Computed values

With rev-vdW-DF2, we obtain for the reaction Rh(CF3C(O)CC(CF3)O)* → Rh* + CF3C(O)CC(CF3)O* on Rh(211) (remark: an earlier saddle may be higher) a Rh-C distance in the transition state (breaking bond) of 2.47 Å, a magnitude of the transition state's imaginary frequency (rigid slab) of 91 cm-1, a net Bader charge on the adsorbate in the transition state of -0.91 e and a zero-point correction to the forward barrier of -0.03 eV.